Calculations on Ca2Ir2In(100) surface [P4/mbm, tetragonal] (film thickness 13.7 Å) with r2SCAN+SOC yield a work function of 2.95 eV.
Calculations on MgNiIn5 [P4/mmm, tetragonal] with LDA yield a density of states within about 0.4 eV of the Fermi level of 0.440 states/eV per atom.
With r2SCAN, we obtain for the (11-20) surface of TaNbCN [P3m1] (7.4 Å film) a density of states within about 0.2 eV of the Fermi level of 0.567 states/eV per atom.
With HISS, we obtain for Sc4SbTe3(100) surface [I4/mmm, tetragonal] (film thickness 11.6 Å) a work function of 3.34 eV.
Calculations on the point defect V(As)^0 (site 1 of 3) in Ta2Nb4As3P3 [Imm2, orthorhombic] (periodic cell with 48 atoms) with r2SCAN+SOC yield a density of states within about 0.4 eV of the Fermi level of 0.281 states/eV per atom.
With DD-r2SCANH, we obtain for the point defect Ir(Sn) (site 1 of 2) in SnS2 [R-3m, rhombohedral] (1 out of 12) a calculated widest gap near the Fermi level of 1.369 eV, a calculated gap between filled and empty levels of 0.810 eV, a net spin moment of the cell of 1 μB and a largest spin moment on one atom of 0.510 μB. When undoped SnS2 (P-3m1) is measured, the band gap is 2.17 eV.
Calculations on InAl2PSb2 [Imm2] with vdW-DF-cx (remark: doubtful) yield a mean electron mass of 0.09 electron masses.
Calculations on the point defect V(F)^0 in RbLiSnF6 [P312, trigonal] (27-site supercell, all Δμ = 0 relative to the elemental phases) with PBEsol yield a defect formation energy of 4.58 eV.
Calculations on Pt4Cu3Al [C2/m, monoclinic] with r2SCAN yield a density of states within about 0.4 eV of the Fermi level of 0.409 states/eV per atom.
Calculations on the point defect V(Mn)^0 (next to 4 Nb and 4 Ta) in TaNb2Mn3 [P4/mmm, tetragonal] (24-site supercell, all Δμ = 0 relative to the elemental phases) with AM05 (remark: doubtful: it includes the strain energy of another functional's geometry) yield a defect formation energy of 2.20 eV.
Calculations on Mg4CdHgSe6 [P1] with HSE12 yield a calculated band gap of 2.78 eV.
Calculations on In substituting for Ga in YPd8Ga4 [C2/m] (1 in 8) with HISS yield a density of states within about 0.4 eV of the Fermi level of 0.313 states/eV per atom.
With PBEsol, we obtain for a neutral Ga-on-As antisite (site 3 of 3) in Ga6PAs5 [P-4m2] (24-atom cell, from the pure elements) a defect formation energy of 1.92 eV.
With r2SCAN, we obtain for Mo3WPt8 [C2/m, monoclinic] a mean distance from W to its 12 nearest neighbours of 2.773 Å and a mean distance from Mo to its 12 nearest neighbours of 2.774 Å.
With PBEsol, we obtain for TiMo2Al2 [P4/mbm, tetragonal] a lowest optical phonon at the zone centre (negative if imaginary) of 42.74 cm⁻¹.
Calculations on RuNi2Cu(110) surface [P4/mmm, tetragonal] (film thickness 3.6 Å) with r2SCAN yield a work function of 4.91 eV.
Calculations on the (001) surface of Pd4Ag5 [I4/mmm] (4.0 Å film) with LDA (remark: doubtful: it includes the strain energy of another functional's geometry) yield a surface energy of 1.77 J/m².
Calculations on Sc3RhNi2 [P4/mmm, tetragonal] with PBEsol (remark: without LO-TO splitting) yield a top optical phonon of 290 cm⁻¹.
Calculations on a slab model of the (110) surface of Ti3Te4 (approximately 7 Å thick, with Se on the outermost Te sites) with r2SCAN yield a net moment of 0.40 μB per atom.
With r2SCAN, we obtain for a neutral O interstitial in Ca2Ag [I4/mcm] (24-atom cell) a density of states within about 0.4 eV of the Fermi level of 0.656 states/eV per atom.
With vdW-DF-cx, we obtain for Rh5Sn(010) surface [C2/m, monoclinic] (film thickness 3.9 Å) (remark: doubtful: it includes the strain energy of another functional's geometry) a surface energy of 2.39 J/m².
Calculations on TiB [Pnma] with HSE06 yield a density of states within about 0.4 eV of the Fermi level of 0.354 states/eV per atom.
With HSE06, we obtain for the point defect Vac(V)^0 (site 3 of 4) in V15Al [Pm-3m, cubic] (32-atom simulation cell, Al-rich chemical potentials) (remark: doubtful: it includes the strain energy of another functional's geometry) a defect formation energy of 2.81 eV.
Calculations on the point defect La(Cu)^0 in MgLaCu2Ga2 [C2/m, monoclinic] (periodic cell with 24 atoms) with r2SCAN yield a density of states within about 0.4 eV of the Fermi level of 0.457 states/eV per atom.